amorphous InGaZnO4 of low density (4.75 g/cm³), O atom (bonded to 1 In, 1 Ga and 1 Zn; 2.61 Å from the defect) at an O vacancy holding one H (charge -1; as H on metal; the missing O was bonded to 2 In and 1 Ga; nearest metals Ga at 1.9 Å, In at 2.0 Å, In at 2.2 Å, Zn at 3.3 Å and Zn at 3.4 Å) by r2SCAN meta-GGA (remark: not checked against measurements; a learned potential made the glass; the structure isn't a minimum in HSE06; metals trap two of the electrons, and in HSE06 such forms are almost never as stable as charge +1; without the cell's charged background, about 0.2 eV higher per unit of positive charge; with the core hole its sign may differ) => ΔEB(O 1s, initial state) with respect to the pristine-film O average 0.28 eV, initial-state O 1s core-level binding energy shift relative to the same atom in the defect-free structure 0.30 eV
non-crystalline In–Ga–Zn oxide with [In]:[Ga]:[Zn] = 3:1:2, O atom (bonded to 1 In and 2 Ga; 2.29 Å from the defect) at an O vacancy holding one H (charge -1; as H on metal; the missing O was bonded to 2 In, 1 Ga and 1 Zn; nearest metals Zn at 1.9 Å, Ga at 2.0 Å, In at 2.1 Å, In at 2.4 Å and Ga at 3.4 Å) by r2SCAN meta-GGA (remark: not checked against measurements; a learned potential made the glass; it may ionize in a larger cell; metals trap two of the electrons, and in HSE06 such forms are almost never as stable as charge +1; without the cell's charged background, about 0.2 eV higher per unit of positive charge; with the core hole its sign may differ) => ΔEB(O 1s, initial state) with respect to the pristine-film O average 0.58 eV, initial-state O 1s core-level binding energy shift relative to the same atom in the defect-free structure 0.50 eV
non-crystalline In–Ga–Zn oxide with [In]:[Ga]:[Zn] = 10:1:1, O atom (bonded to 3 In; 3.84 Å from the defect) at an O vacancy (charge 0; the missing O was bonded to 3 In; nearest metals In at 1.8 Å, In at 1.8 Å, In at 3.0 Å, In at 3.2 Å and In at 3.5 Å) by r2SCAN meta-GGA (remark: not checked against measurements; a learned potential made the glass; with the core hole its sign may differ) => ΔEB(O 1s, initial state) with respect to the pristine-film O average -0.37 eV, initial-state O 1s core-level binding energy shift relative to the same atom in the defect-free structure -0.14 eV